First-principles data

| Formula | Symmetry | Case | Functional | Remark | Result |
|---|---|---|---|---|---|
| 4H-SiC | P63mc | Hf on Si's site, 4H polytype, quasi-cubic (k) Si site, neutral | r2SCAN | - | distance between Hf and its 3 nearest C neighbours 2.09 Å; k_stretch(Hf–C) for the 3 nearest C atoms 15.3 eV/Å²; 4th shortest Hf–C interatomic distance 2.11 Å; bond-stretching force constant k between Hf and its 4th closest C atom 13.6 eV/Å² |
| hydroxylated α-cristobalite SiO2(101) (single silanols, 4.9 OH/nm²) | - | loss peak (mostly the O-H stretch of hydrogen-bonded OH bonded to Si; the lower in wavenumber of 2 such) in the infrared difference spectrum (after less before, reacting groups only, field normal to the surface, 20 cm-1 line width) of the step Hf-O-H* + HfCl4 → Hf-O-HfCl3* + HCl (earlier: HfCl4 binds at O-H and loses Cl as HCl, then H2O replaces the grafted group's Cl with OH, releasing HCl (three times)), 1.6 nm² cell | r²SCAN+rVV10 | not checked against measurements; the product may have lower forms | loss of infrared intensity per cell, expressed as that of a single line of equal height 71 km/mol |
| bare a-InGaZnO4 | - | O atom (bonded to C, and to Ga of the surface) of intact adsorbed CO2, coverage 0.86 per nm² | PBEsol ΔSCF on r²SCAN+rVV10 geometries | not checked against measurements; one small patch, and a learned potential made the glass; a bond of the surface opens | ΔBE(O 1s) vs. O bonded to C in CO2(g) -3.45 eV |
| reaction Ru(chd)(CO)3* → Ru(CO)3* + chd* on Ru(10-11) | - | chd: 1,3-cyclohexadiene | rev-vdW-DF2 | the saddle has no imaginary mode on a rigid slab; the barrier may be too low, as DFT didn't follow the whole path; an earlier saddle may be higher | d_TS(Ru-C), breaking bond 2.75 Å; net Bader charge of the adsorbate at the transition state -1.18 e; zero-point energy correction to the forward activation energy -0.01 eV |
| baddeleyite-type HfO2 | - | hafnium-vacancy-assisted migration of hafnium-site tin, path: the lowest for long-range travel along one line, charge -4 | PBEsol | not checked against measurements | E_mig 2.66 eV |
| MoF6 + Si → MoF5 + SiF reaction with all species adsorbed on Mo(110) | - | - | harmonic transition-state theory on RPBE//rev-vdW-DF2 | an adsorbed state has a lower form, perhaps behind a barrier; only an estimate, as no saddle converged; further bonds break past the saddle | log10 of the forward rate constant in s⁻¹ at 200 °C, per site at unit coverages 8.7; log10 of the forward rate constant in s⁻¹ at 300 °C, per site at unit coverages 9.5; log10 of the forward rate constant in s⁻¹ at 400 °C, per site at unit coverages 10.0 |
| the gas-phase dissociative electron attachment e⁻ + AlMe(NCO) → Al(NCO) + CH3⁻ | - | - | r²SCAN-D4//ωB97X-D3(BJ) | not checked against measurements | thermodynamic threshold (T = 0 K) 1.79 eV |